Simulation summary

Within PET-OMat-S+D3(BJ) (machine-learned potential), Al1 As1 La1 P1 in Cm (remark: without LO-TO splitting) is found to have a maximum zone-center phonon frequency (no LO-TO splitting) of 452 cm-1.

manganese platinum selenide (MnPt3Se8) in C2/m was studied in optB88-vdW, where its density of states N(E) averaged over approximately EF ± 0.4 eV equals 0.332 states/eV per atom, its spin polarization P close to the Fermi level equals -12.00 % and its maximum local spin moment equals 3.224 μ_B.

Mg4Pt2PdZn in R-3m was studied in DFT (r2SCAN), where its C33 equals 204.0 GPa, its C44 equals 32.70 GPa, its Poisson's ratio (Voigt–Reuss–Hill average) equals 0.355, its vL (polycrystal) equals 4.176 km/s, its polycrystalline shear wave velocity equals 1.982 km/s and its θD from the mean sound velocity equals 264.3 K.

the Hf-Ni-Cu-Al compound Hf2Ni3CuAl2 in P3m1 (at 9 GPa) was studied in MN12-SX, where its theoretical Eg equals 0.00 eV.

D019 WCo3 in P63/mmc (+1.2% biaxial strain in the (0001) plane) was studied in PBEsol+DMFT, where its largest screened d-shell local moment in the paramagnetic phase equals 0.218 μ_B, its max. d-shell μ_inst equals 1.460 μ_B and its quasiparticle mass enhancement 1/Z equals 1.495.

Bi1 Ni9 O3 Sb2 in P-3m1 ([0001]–[1-100] shear strain: +3.6%) was studied in DFT (r2SCAN), where its theoretical Eg equals 0.00 eV.

Within r2SCAN+D3(BJ)-ATM, C13H10N4O5 in C2 (-1.5% equibiaxial strain in (010)) (remark: doubtful) is found to have a hole effective mass mh* harmonically averaged over directions of 3.269 m₀.

potassium thallium iodide (KTlI2) in R-3m (at 6 GPa) was studied in GLLB-SC, where its hole effective mass mh* harmonically averaged over directions equals 0.640 m₀.